Simulation summary

At the r²SCAN level, La3Ni4In4 [Immm] shows a wavelength (dip in reflectance) of 670 nm and a reflectance (dip in reflectance) of 53 %.

According to r²SCAN, ScAuZn3 [Imm2] has a wavelength (dip in reflectance) of 550 nm and a reflectance (dip in reflectance) of 53 %.